Sc8Pt4Cu2ZnCd (#10) | r²SCAN+SOC | density of states within about 0.4 eV of the Fermi level: 0.566 states/eV per atom
In6AlSb6As (R3m), at 2 GPa | MS0 | density of states within about 0.4 eV of the Fermi level: 0.052 states/eV per atom
RuBi2O6 (#12), +0.8% biaxial strain in the (100) plane | r2SCAN meta-GGA | density of states within about 0.4 eV of the Fermi level: 0.295 states/eV per atom | energy relative to the unstrained cell: 1.148 meV/atom | mean in-plane stress, positive in tension: 1.889 GPa
YSiGe (#194) | r²SCAN+SOC | density of states within about 0.4 eV of the Fermi level: 0.507 states/eV per atom | energy relative to the P6/mmm order: 6.162 meV/atom